RPBE predicts that an adsorbed Ag monomer on Co(0001) stretched biaxially by 1.5% has a nearest Co neighbor distance at the minimum-energy binding site of 2.66 Å, an elevation above the unadsorbed surface's outermost atom at the energetically lowest site of 2.21 Å, a Bader charge at the lowest-energy site of -0.03 e, an absolute Hirshfeld spin moment of the adatom at its most stable site of 0.00 μ_B and an E(hcp) − E(fcc) of -0.007 eV.